Calculated properties

Compound & Symmetry & Theory & Result \\
\hline
orthorhombic BaGdAuSe2S & Cmcm & r2SCAN+rVV10 & band centre from the valence band top (filled shells, Au 5d) -3.87 eV; electrons per atom (filled shells, Se 4p) 4.9; band centre from the valence band top (filled shells, Se 4p) -2.38 eV; electrons per atom (filled shells, S 3p) 4.9; band centre from the valence band top (filled shells, S 3p) -3.23 eV \\
BaCu2Ag & R-3m & DFT (r2SCAN) & energy of formation -0.05 eV per atom \\
orthorhombic NpNF & Pmmn & DFT (r2SCAN) & net moment 1.00 μB per atom \\
orthorhombic Y6BiP4 & Cmcm & r2SCAN+rVV10 & log moment slope with log volume -0.12; hydrostatic bulk modulus 78.6 GPa \\
Y2Ti4Zn3N3 & C2/c & DFT (r2SCAN) & energy of formation -1.20 eV per atom \\
monoclinic Cs2BaP2O7 & P2_1/c & DFT (r2SCAN) & distance to the next valence band 0.00 eV \\
orthorhombic LaWB4 & Pbam & DFT (r2SCAN) & volume 11.6 Å³ per atom \\
trigonal Bi3TeBr7 & P3m1 & r2SCAN+rVV10 & distance to the next valence band 0.21 eV \\